{"formula": "the gas-phase dissociative electron attachment e⁻ + MoH2Cl → MoH2 + Cl⁻", "xc": "B2GP-PLYP-D3(BJ)//ωB97X-D3(BJ)", "remark": "not checked against measurements", "0 K thermochemical threshold energy [eV]": 0.47}
{"formula": "Ni(NH2) + Br⁺ + 2e⁻ channel in the electron ionization of gas-phase NiBr(NH2)", "xc": "ωB97M-V//ωB97X-D3(BJ)", "remark": "not checked against measurements", "0 K thermochemical threshold energy [eV]": 15.26}
{"formula": "gas-phase dissociative electron attachment e⁻ + SeH(SMe) → SeH⁻ + SMe", "xc": "r2SCAN-D4//ωB97X-D3(BJ)", "remark": "not checked against measurements", "0 K thermochemical threshold energy [eV]": 0.19}
{"formula": "fragmentation of an isolated Al2Cl6 molecule into AlCl3⁻ and AlCl3 upon electron attachment", "xc": "ωB97M-V//ωB97X-D3(BJ)", "remark": "not checked against measurements", "0 K thermochemical threshold energy [eV]": 0.10}
{"formula": "ZrF3(C2H4) + F⁺ + 2e⁻ channel in the electron ionization of gas-phase ZrF4(C2H4)", "xc": "B2GP-PLYP-D3(BJ)//ωB97X-D3(BJ)", "remark": "not checked against measurements", "0 K thermochemical threshold energy [eV]": 23.39}
{"formula": "CHCl + H⁺ + 2e⁻ channel in the electron ionization of gas-phase CH2Cl", "xc": "ωB97M-V//ωB97X-D3(BJ)", "remark": "not checked against measurements; a ground state's spin is unsure", "0 K thermochemical threshold energy [eV]": 17.75}
{"formula": "dissociative electron capture by gaseous SiCl3(NiPr2) to give SiCl2(NiPr2) + Cl⁻", "xc": "PBE0-D3(BJ)//ωB97X-D3(BJ)", "remark": "not checked against measurements", "0 K thermochemical threshold energy [eV]": 1.12}
{"formula": "dissociative electron capture by gaseous CCl2I to give CCl2 + I⁻", "xc": "CCSD(T)//ωB97X-D3(BJ)", "remark": "not checked against measurements", "0 K thermochemical threshold energy [eV]": -1.41}
{"formula": "the gas-phase dissociative electron attachment e⁻ + FeF2(CO)4 → FeF2(CO)3⁻ + CO", "xc": "B2GP-PLYP-D3(BJ)//ωB97X-D3(BJ)", "remark": "not checked against measurements; a ground state's spin is unsure; spin-contaminated", "0 K thermochemical threshold energy [eV]": -2.09}
{"formula": "gas-phase dissociative ionization e⁻ + AlMe(NMe2) → Al(NMe2) + CH3⁺ + 2 e⁻", "xc": "ωB97M-V//ωB97X-D3(BJ)", "remark": "not checked against measurements", "0 K thermochemical threshold energy [eV]": 11.27}
{"formula": "the gas-phase dissociative ionization e⁻ + InMe2(CH2Ph) → InMe2⁺ + CH2Ph + 2 e⁻", "xc": "B2GP-PLYP-D3(BJ)//ωB97X-D3(BJ)", "remark": "not checked against measurements; spin-contaminated", "0 K thermochemical threshold energy [eV]": 8.19}
{"formula": "gas-phase dissociative electron attachment e⁻ + BF3(NHMe2) → BF3⁻ + HNMe2", "xc": "PBE0-D3(BJ)//ωB97X-D3(BJ)", "remark": "not checked against measurements", "0 K thermochemical threshold energy [eV]": 1.62}
{"formula": "dissociative electron capture by gaseous RuH2F2 to give RuH2F + F⁻", "xc": "r2SCAN-D4//ωB97X-D3(BJ)", "remark": "not checked against measurements; a species has a lower, rearranged form", "0 K thermochemical threshold energy [eV]": 1.82}
{"formula": "gas-phase dissociative electron attachment e⁻ + SiMe3(StBu) → SiMe2(StBu)⁻ + CH3", "xc": "PBE0-D3(BJ)//ωB97X-D3(BJ)", "remark": "not checked against measurements", "0 K thermochemical threshold energy [eV]": 2.38}
{"formula": "the gas-phase dissociative ionization e⁻ + PtOF → PtF + O⁺ + 2 e⁻", "xc": "r2SCAN-D4//ωB97X-D3(BJ)", "remark": "not checked against measurements; a ground state's spin is unsure", "0 K thermochemical threshold energy [eV]": 18.61}
{"formula": "gas-phase dissociative ionization e⁻ + AlPhCl → AlCl⁺ + Ph + 2 e⁻", "xc": "CCSD(T)//ωB97X-D3(BJ)", "remark": "not checked against measurements", "0 K thermochemical threshold energy [eV]": 11.15}
{"formula": "dissociative attachment of a free electron to SiFBr2 (gas phase, products SiBr2⁻ and F)", "xc": "ωB97M-V//ωB97X-D3(BJ)", "remark": "not checked against measurements", "0 K thermochemical threshold energy [eV]": 3.16}
{"formula": "capture of a free electron by vapor-phase Si(SH)3 with dissociation to Si(SH)2⁻ + SH", "xc": "B2GP-PLYP-D3(BJ)//ωB97X-D3(BJ)", "remark": "not checked against measurements", "0 K thermochemical threshold energy [eV]": 1.26}
{"formula": "dissociative attachment of a free electron to ReO3F (gas phase, products ReO3⁻ and F)", "xc": "CCSD(T)//ωB97X-D3(BJ)", "remark": "not checked against measurements; some of this molecule's thresholds have a large triples correction", "0 K thermochemical threshold energy [eV]": 1.89}
{"formula": "the gas-phase dissociative ionization e⁻ + SF5 → SF4⁺ + F + 2 e⁻", "xc": "PBE0-D3(BJ)//ωB97X-D3(BJ)", "remark": "not checked against measurements", "0 K thermochemical threshold energy [eV]": 13.32}
{"formula": "the gas-phase dissociative ionization e⁻ + MoF(NH2) → MoF⁺ + NH2 + 2 e⁻", "xc": "r2SCAN-D4//ωB97X-D3(BJ)", "remark": "not checked against measurements", "0 K thermochemical threshold energy [eV]": 11.63}
{"formula": "gas-phase DEA reaction e⁻ + AuF → Au + F⁻", "xc": "B2GP-PLYP-D3(BJ)//ωB97X-D3(BJ)", "remark": "not checked against measurements", "0 K thermochemical threshold energy [eV]": -0.45}
{"formula": "gas-phase ion-pair formation e⁻ + GeMe(NMe2) → Ge(NMe2)⁺ + CH3⁻ + e⁻", "xc": "PBE0-D3(BJ)//ωB97X-D3(BJ)", "remark": "not checked against measurements", "0 K thermochemical threshold energy [eV]": 9.22}
{"formula": "WOBr3 + Br⁺ + 2e⁻ channel in the electron ionization of gas-phase WOBr4", "xc": "B2GP-PLYP-D3(BJ)//ωB97X-D3(BJ)", "remark": "not checked against measurements", "0 K thermochemical threshold energy [eV]": 13.99}